Calculated properties

crystal  space group  system  method  result
rubidium calcium magnesium fluoride Rb2CaMgF6  Fm-3m, no. 225  -  HSE06+BSE  binding energy of the lowest direct exciton 1.414 eV; refractive index at 589 nm with excitons 1.519
langasite-type Ca3Ga3Si2TaO14  -  -  HSE06+BSE  binding energy of the lowest direct exciton 1.117 eV; energy of the lowest bright exciton 4.843 eV; refractive index at 589 nm with excitons 1.895
Li3MoO3F3  R3, no. 146  -2% biaxial strain parallel to (0001)  HSE06+BSE  binding energy of the lowest direct exciton 2.913 eV; energy of the lowest bright exciton 4.151 eV; refractive index at 589 nm with excitons 1.813
strontium zirconium oxide SrZrO3  Imma, no. 74  -  HSE06+BSE  binding energy of the lowest direct exciton 0.637 eV; energy of the lowest bright exciton 4.816 eV; refractive index at 589 nm with excitons 2.096